First-principles data

interstitial O near the a-HfO2/a-In2O3 interface, layer: amorphous HfO2, distance from interface 1: 2.5 Å, bonded atoms: 2 Hf + 1 O (charge +2), 3 Hf (charge -2) by hybrid DFT (HSE06) (remark: one site in one model; a metastable level; its depth differs with its charge; this method missed its lab check) -> ε(+2/+1) − E_VBM, a-In2O3 1.51 eV, trap depth below the conduction band of amorphous In2O3, +2/+1 transition 0.53 eV, ε(+2/+1) − E_VBM, a-HfO2 1.79 eV, trap depth below the conduction band of amorphous HfO2, +2/+1 transition 3.77 eV
ζ-Nb2O5, vanadium on the niobium site by r2SCAN with HSE06 band edges (remark: a further charge may be stable; this method missed its lab check) -> maximum stable charge state 0.00 e
CHOH adsorbed on the Rh(211) surface with 1.7 preadsorbed acetylacetonate ligands per nm², 1.78 nm² cell, acac: acetylacetonate by RPBE//rev-vdW-DF2 (remark: the same calculation in rev-vdW-DF2 missed its lab check on clean surfaces) -> formation energy taking CH4(g), H2O(g) and H2(g) as reference states 1.44 eV
cubic Mo3Si (space group No. 223), solute W atoms, chemical potentials bounded by the elemental phases or spontaneous vacancy formation, competing compounds not considered by PBEsol on r2SCAN geometries (remark: the same calculation in r2SCAN missed its lab check; this route is in doubt) -> equilibrium activation energy Q for diffusion via Mo vacancies in the Mo-rich limit, measured from its lowest-energy site 5.52 eV, Q (V_Mo mechanism, equilibrium, Si-rich, from the most stable site) 5.03 eV
amorphous In-Ga-Zn oxide (In:Ga:Zn = 3:1:1), O atom (neighbours Ga at 1.90 Å (which has 4 O), In at 2.08 Å (5 O), In at 2.19 Å (6 O); 2.47 Å from the defect) at interstitial H (charge -1; as H on metal; nearest metals Zn at 1.6 Å, Ga at 1.8 Å, In at 3.1 Å, In at 3.3 Å and In at 3.3 Å) by HSE06 on r2SCAN geometries (remark: such values missed their lab check; a learned potential made the glass; usually not the lowest form at this charge) -> oxygen-17 quadrupolar coupling C_Q 5.23 MHz, EFG tensor asymmetry 0.51
amorphous In-Zn oxide (In:Zn = 2:1), In atom (bonded to 5 O; 3.77 Å from the defect) at an O vacancy holding two H (charge 0; as two H on metals; the missing O was bonded to 2 In and 2 Zn; nearest metals Zn at 2.1 Å, In at 2.3 Å, In at 2.5 Å, In at 3.0 Å and Zn at 3.3 Å) by HSE06 on r2SCAN geometries (remark: such values missed their lab check, which had only other elements; a learned potential made the glass; includes a lasting rearrangement of the glass) -> indium-115 quadrupolar coupling C_Q -311 MHz
(111)-oriented germanium in which every top surface atom carries one H atom, etch step (*Ge)GeHF2 + H2O(g) → *GeH + GeHF2(OH)(g) (H2O breaking the last Ge-Ge back bond), in-plane cell area of 1.25 nm² by transition-state theory on HSE06-D3(BJ)//r2SCAN+rVV10 with a ωB97M-V cluster correction (remark: r2SCAN+rVV10 missed its lab check on barriers) -> log10(r/s⁻¹) for barrier crossing per vacant site from the gas at 1 Torr and 25 °C -25.3, log10(r/s⁻¹) for barrier crossing per vacant site from the gas at 1 Torr and 250 °C -13.2, log10(r/s⁻¹) for barrier crossing per vacant site from the gas at 1 Torr and 600 °C -6.6, log10 of the rate constant in s⁻¹ for reaction from the adsorbed state at 25 °C -20.1, log10 of the rate constant in s⁻¹ for reaction from the adsorbed state at 250 °C -6.4, log10 of the rate constant in s⁻¹ for reaction from the adsorbed state at 600 °C 0.9
SiH3N(CH3)2/CoSi2(111) (Si termination, CH2CHCH2 precoverage 6.3 nm⁻²), A = 1.12 nm² by r2SCAN+rVV10//rev-vdW-DF2 (remark: the same calculation in rev-vdW-DF2 missed its lab check on clean surfaces; the surface itself rearranges; the search may have missed a lower arrangement of the layer; it binds differently on the clean surface) -> change in adsorption energy relative to the clean surface (positive = weaker binding) 0.74 eV
amorphous In-Zn-O with In:Zn = 1:3, Zn atom (with a share of the trapped electrons; neighbours O at 1.95 and 1.96 Å; nearest metal In at 2.72 Å; 1.53 Å from the defect) at an O vacancy with one H 3.5 Å away (charge -1; as H on metal; the missing O was bonded to 1 In and 3 Zn; the metals nearest to the vacant site are Zn at 1.5 Å, Zn at 2.0 Å, Zn at 2.1 Å, In at 2.1 Å and In at 3.5 Å) by LAK on r2SCAN geometries (remark: such values missed their lab check; a learned potential made the glass; it may ionize in a larger cell; metals trap two of the electrons, and in HSE06 such forms are almost never as stable as charge +1) -> QCC C_Q for Zn-67 42.4 MHz, EFG tensor asymmetry 0.26
F on Se's site in free-standing monolayer WSe2 (2H) under 4% biaxial tension by rev-vdW-DF2 (remark: not checked against measurements) -> E^f[D^0] with F2 gas and solid Se as reservoirs -0.20 eV
CH3C(CH3)NCH* → CH3C(CH3)N* + CH* on Al-terminated NiAl(100) by RPBE//rev-vdW-DF2 (remark: not checked against measurements) -> reaction energy with each species adsorbed separately -1.09 eV
amorphous In-Zn-O with In:Zn = 1:5, Zn atom (bonded to 4 O; 2.54 Å from the defect) at an O vacancy with one H 2.2 Å away (charge -1; as H on metal; the missing O was bonded to 4 Zn; the metals nearest to the vacant site are Zn at 1.6 Å, Zn at 1.6 Å, Zn at 1.9 Å, Zn at 2.3 Å and Zn at 3.4 Å) by DFT (r2SCAN) (remark: such values missed their lab check; a learned potential made the glass; it may ionize in a larger cell; metals trap two of the electrons, and in HSE06 such forms are almost never as stable as charge +1) -> QCC C_Q for Zn-67 23.8 MHz, EFG tensor asymmetry 0.54
hydroxyl-covered hexagonal La2O3(0001) bearing 10.0 OH groups per square nanometer, surface O atom (bonded to O and 3 La; 2.7 Å below the adsorbate-free surface's top heavy atom) beside reacted ClF3 (split into ClF2 (on La) and F (on La)), adsorbed at a surface density of 0.83 × 10¹⁴ per cm² by r2SCAN ΔSCF on r2SCAN+rVV10 geometries (remark: its lab check passed, but had no case like this; one of several forms of this termination; the surface is metastable, as it has a lower form; the substrate's O line converged slowly; other products may be lower; a little less sure, as it converged slowly) -> XPS chemical shift of O 1s from the substrate component 2.93 eV, O 1s final-state shift vs. the substrate line 0.46 eV
reactant complex (RC) of the silylation InF3(g) + Si2Cl6(g) → In(SiCl3)F2(g) + SiCl3F(g), singlet state by ωB97X-D3(BJ) -> In–F separation for the bond that undergoes scission in the reaction 1.97 Å, indium-fluorine bond order from Mayer analysis for the bond that the reaction breaks 0.67, length of the Si-Si bond cleaved in the reaction 2.33 Å, Mayer bond index of the scissile Si–Si bond 0.89, distance between the In and Si atoms that become bonded in the reaction 3.62 Å, MBO(In–Si) for the bond formed during the reaction 0.00
polar o-phase (Pca21) Hf0.5Zr0.5O2(001) with RuAl(110) top and bottom contacts shorted together, 8-cation-plane ordered film, CsCl-type RuAl strained to the film lattice, abrupt single-domain model, cubic fluorite as the zero of polarization, 1/2 F added for every outermost cation at the top interface, P directed away from it by TASK on r2SCAN+rVV10 geometries (remark: not checked against measurements) -> electron barrier shift ΔΦe at the upper interface (nonstoichiometric minus stoichiometric) -0.19 eV
HfZrO4 (space group Pc), Al on Hf's site next to W on Hf's site, polar orthorhombic phase, Hf and Zr in alternate (001) planes, charge 0, spin 1/2, about C1 symmetry, nucleus: Zr with 7 O at 2.06 to 2.27 Å, 3.39 Å from the atom with the most spin by DD-PBE0 on HSE06 geometries (remark: hardly checked against measurements for such a metal; the isotropic part lacks core polarization) -> ⁹¹Zr dipolar hyperfine term T (A∥ = a_iso + 2T) -0.76 MHz